First-principles data

When MnCoNi14 (space group Amm2) (uniaxial strain ε = -1.2% along [010]) is calculated with HSE06, the density of states within about 0.4 eV of the Fermi energy is 0.311 states/eV per atom, the near-EF spin polarization is -26.23 % and the largest on-site spin moment is 3.821 Bohr magnetons.
When HfZr7C4N (space group R3m) is calculated with MS-PBEl, the density of states within about 0.4 eV of the Fermi energy is 0.358 states/eV per atom.
We ran optB88-vdW on Ba2Ta3O8 (space group C2/m) (with the lattice vectors of Ba2Ru3O8) and found that its density of states within about 0.4 eV of the Fermi energy is 0.333 states/eV per atom.
We ran PBEsol on Fe2Cu3Ge (space group P63/mmc) and found that its density of states within about 0.4 eV of the Fermi energy is 0.621 states/eV per atom, its near-EF spin polarization is -47.49 % and its largest on-site spin moment is 2.571 Bohr magnetons.